crystal & space group & method & G_VRH [GPa] & Hill-averaged Young's modulus [GPa] \\
\hline
CoPdNi2Si2Ge2 & Pm, monoclinic & PET-OMat-S (machine-learned potential) & 56.41 & 150.2 \\